1. gaseous SiI(NMe2), name: (dimethylamido)iodosilicon: binary-encounter-Bethe (BEB) theory on Hartree-Fock orbitals with an ωB97M-V threshold (remark: not checked against measurements) total electron-impact ionization cross section at 10 eV 0.438 Å², total electron-impact ionization cross section at 12 eV 1.86 Å², total electron-impact ionization cross section at 15 eV 4.08 Å², total electron-impact ionization cross section at 20 eV 7.71 Å², total electron-impact ionization cross section at 30 eV 12.5 Å², total electron-impact ionization cross section at 50 eV 15.7 Å²
2. gaseous HCNH, name: iminomethyl radical: binary-encounter-Bethe (BEB) theory on Hartree-Fock orbitals with an ωB97M-V threshold (remark: not checked against measurements) total electron-impact ionization cross section at 10 eV 0.0879 Å², total electron-impact ionization cross section at 12 eV 0.241 Å², total electron-impact ionization cross section at 15 eV 0.616 Å², total electron-impact ionization cross section at 20 eV 1.42 Å², total electron-impact ionization cross section at 30 eV 2.75 Å², total electron-impact ionization cross section at 50 eV 3.93 Å²
3. gaseous C6H5F, name: fluorobenzene: binary-encounter-Bethe (BEB) theory on Hartree-Fock orbitals with an ωB97M-V threshold (remark: not checked against measurements) total electron-impact ionization cross section at 10 eV 0.172 Å², total electron-impact ionization cross section at 12 eV 0.811 Å², total electron-impact ionization cross section at 15 eV 1.81 Å², total electron-impact ionization cross section at 20 eV 4.02 Å², total electron-impact ionization cross section at 30 eV 7.90 Å², total electron-impact ionization cross section at 50 eV 11.5 Å²
4. gaseous SnMeI2, name: diiodo(methyl)tin: binary-encounter-Bethe (BEB) theory on Hartree-Fock orbitals with an ωB97M-V threshold (remark: not checked against measurements) total electron-impact ionization cross section at 10 eV 0.355 Å², total electron-impact ionization cross section at 12 eV 2.06 Å², total electron-impact ionization cross section at 15 eV 5.28 Å², total electron-impact ionization cross section at 20 eV 9.68 Å², total electron-impact ionization cross section at 30 eV 14.6 Å², total electron-impact ionization cross section at 50 eV 17.3 Å²